DFT results

LaFCl2 (R3m) (+0.5% uniaxial strain along [1-100]) was studied in DFT-LDA, where its directionally averaged hole effective mass (harmonic mean) equals 1.238 mₑ.
Cs3H2F (Cmmm, No. 65) was studied in DFT (PBEsol), where its directionally averaged hole effective mass (harmonic mean) equals 0.564 mₑ and its ΔE relative to the I4/mmm configuration equals 0.095 meV/atom.